crystal & space group & case & method & remark & result \\
\hline
SiHMe3 adsorbed on a free monolayer of h-BN & - & coverage 0.74 per nm², intact & ωB97M-V//r2SCAN+rVV10 & not checked against measurements & E_ads (negative for stable adsorption) -0.36 eV \\
the gas-phase dissociative electron attachment e⁻ + InCl3(NHMe2) → InCl3⁻ + HNMe2 & - & - & B2GP-PLYP-D3(BJ)//ωB97X-D3(BJ) & not checked against measurements & 0 K thermochemical threshold energy -0.85 eV \\
Ga₂O₃ (amorphous) & - & O atom (bonded to 3 Ga; 3.17 Å from the defect) at an O vacancy (charge +2; the missing O was bonded to 3 Ga; nearest metals Ga at 1.7 Å, Ga at 2.0 Å, Ga at 2.0 Å, Ga at 3.0 Å and Ga at 3.5 Å) & r2SCAN & such values missed their lab check; a learned potential made the glass; includes a lasting rearrangement of the glass & NQCC C_Q for ¹⁷O 4.89 MHz; EFG asymmetry parameter η 0.70 \\
free-standing HfO₂ slab (parent phase: tetragonal P42/nmc, orientation: (101), cation layers: 5) & - & hkl for a 3.6 × 3.6 × 5.2 Å cell, surface substitution of 1 × (2 N for 3 O) per 45 Å² cell per side & one-shot HSE06 on r2SCAN+rVV10 orbitals and geometries & this method missed its lab check; it may have no barrier to the lower form; only metastable; the k-mesh can miss a band edge & mean bulk-based ionization potential (IP) of the top and bottom surfaces 7.88 eV \\
Lu₂Ni₂Al & Immm & structure optimized with r2SCAN, axes chosen so that c > b > a & r2SCAN + Boltzmann transport with a constant relaxation time & this method missed its lab check on Hall coefficients for a constant mean free path; so anisotropic that a polycrystal's value can lie far from the mean & ordinary Hall coefficient R_0 at 295 K in a weak field parallel to a (negative for electron-like carriers) -3.15 ×10⁻¹⁰ m³/C; ordinary low-field Hall coefficient R_H for B ∥ b at 295 K (negative for electrons) 2.63 ×10⁻¹⁰ m³/C; ordinary part of the weak-field Hall coefficient at 295 K for H//c (R_H < 0 if electron-like) 2.28 ×10⁻¹⁰ m³/C; orientationally averaged weak-field ordinary Hall coefficient at 295 K 0.587 ×10⁻¹⁰ m³/C \\
TiN(111) surface with a full O monolayer at bulk-continuation N sites, one in three O present as O-H & - & reaction O-H* + WF6 → O-WF5* + HF, cell footprint 0.93 nm² & rev-vdW-DF2//r2SCAN+rVV10 & r2SCAN+rVV10 missed its lab check on barriers; crowded by its periodic images; the adsorbed molecule is an ion & activation barrier from the adsorbed state 0.80 eV \\
4H-SiC & P6₃mc & Li interstitial (Liᵢ) & DD-RSH-CAM & a lower state may be missing; this method missed its lab check & most positive stable charge state 1 e; lower end of the stable charge-state range 0.00 e \\
a-In–Ga–Zn–O with cation ratio In:Ga:Zn = 5:1:3 & - & In atom (neighbours O at 2.03, 2.05, 2.10 and 2.12 Å; nearest metal In at 3.18 Å; 2.35 Å from the defect) at an O vacancy (charge +1; the missing O was bonded to 4 In; nearest metals In at 2.0 Å, In at 2.3 Å, In at 2.4 Å, In at 2.6 Å and In at 3.7 Å) & HSE06 on r2SCAN geometries & not checked against measurements; a learned potential made the glass; it may ionize in a larger cell; this method's Ga and In couplings were 30 to 70% too small in two measured radicals; the isotropic part lacks core polarization; this form is never the stable one in HSE06 & isotropic hyperfine interaction with the indium-115 nucleus 158 MHz; ¹¹⁵In hyperfine coupling tensor principal component (smallest in magnitude) 151 MHz; intermediate-magnitude principal value of the ¹¹⁵In hyperfine tensor 153 MHz; ¹¹⁵In A-tensor principal value (largest by absolute value) 170 MHz \\
a-In–Ga–Zn–O with cation ratio In:Ga:Zn = 1:4:1 & - & In atom (neighbours O at 2.13, 2.29, 2.31 and 2.32 Å; nearest metal Ga at 3.14 Å; 1.23 Å from the defect) with the most spin in its sphere at an O vacancy (charge +1; the missing O was bonded to 1 In and 2 Ga; nearest metals In at 1.2 Å, Ga at 2.6 Å, Ga at 3.1 Å, Ga at 3.3 Å and Zn at 3.4 Å) & LAK on r2SCAN geometries & not checked against measurements; a learned potential made the glass; the isotropic part lacks core polarization; this form is never the stable one in HSE06 & isotropic hyperfine interaction with the indium-115 nucleus 8488 MHz; ¹¹⁵In hyperfine coupling tensor principal component (smallest in magnitude) 8398 MHz; intermediate-magnitude principal value of the ¹¹⁵In hyperfine tensor 8408 MHz; ¹¹⁵In A-tensor principal value (largest by absolute value) 8657 MHz \\
Mo(110)-(2×1)-O (θ = 1/2, 3-fold hollow sites) & - & surface O atom (bonded to 3 Mo, and to Hf of the adsorbate; 0.1 Å above the adsorbate-free surface's top heavy atom; one of 2 alike) beside intact adsorbed HfF4, adsorbate coverage of 0.89 per nm² & RPBE ΔSCF on r2SCAN+rVV10 geometries & its lab check passed, but had no case like this & O 1s binding energy (referenced to the Fermi level, calibrated to one measured line) 530.65 eV \\
neutral Ti atom interacting with a neutral Rb atom in vacuum & - & pair energy minus the sum of the isolated-atom energies, lowest state found & scalar-relativistic r2SCAN & not checked against measurements & E_int at R = 0.25 Å 8669.5 eV; E_int at R = 0.3 Å 5693.9 eV; E_int at R = 0.35 Å 3961.8 eV; E_int at R = 0.4 Å 2718.9 eV; E_int at R = 0.45 Å 1918.7 eV; E_int at R = 0.5 Å 1400.6 eV \\
CH₃ adsorbed on the Ru (101̄1) facet & - & - & rev-vdW-DF2 & - & minimum bond length from adsorbed-species carbon to surface ruthenium 2.25 angstrom; longest C–H bond in the adsorbed species 1.13 angstrom \\
the gas-phase reaction SiBr2 → SiBr + Br & - & - & a collision-limit estimate on PBE0-D3(BJ) with Lindemann falloff & not checked against measurements & decadic logarithm of the maximum rate coefficient in s⁻¹ at 300 °C in 100 Pa of N₂ -22.6 \\
InGaZnO₄ (amorphous) & - & O atom (bonded to 2 In and 1 Ga; 3.33 Å from the defect) at interstitial H (charge -1; as a hydroxyl; nearest metals Ga at 2.5 Å, Zn at 2.7 Å, In at 3.0 Å, In at 3.2 Å and Zn at 3.6 Å) & HSE06 on r2SCAN geometries & such values missed their lab check; a learned potential made the glass; metals trap two of the electrons, and in HSE06 such forms are almost never as stable as charge +1; includes a lasting rearrangement of the glass & NQCC C_Q for ¹⁷O 5.63 MHz \\
aqueous [Co(OH)(H2O)5]⁺ & - & octahedral, quartet & ωB97M-V/SMD//B3LYP-D4 with 12 explicit outer waters & - & mean total intrinsic atomic orbital (IAO) charge of the outer-shell waters 0.20 e \\
amorphous In-Ga-O with In:Ga = 1:5 & - & O atom (bonded to 3 Ga; 3.36 Å from the defect) at interstitial H (charge +1; as a hydroxyl; nearest metals Ga at 2.3 Å, Ga at 2.6 Å, Ga at 2.6 Å, Ga at 2.7 Å and Ga at 2.9 Å) & HSE06 on r2SCAN geometries & such values missed their lab check; a learned potential made the glass & NQCC C_Q for ¹⁷O 5.32 MHz \\